DFT-HSE06 gives an Ir-for-In substitution (IrIn) in ordered In0.25Al0.75P (P-43m) (an ordered alloy) a distance from the Ir atom to its nearest neighbour, P (charge -1) of 2.34 Å, a displacement of the Ir atom from the lattice site (charge -1) of 0.01 Å, a distance from the Ir atom to its nearest neighbour, P (charge -2) of 2.32 Å and a displacement of the Ir atom from the lattice site (charge -2) of 0.16 Å.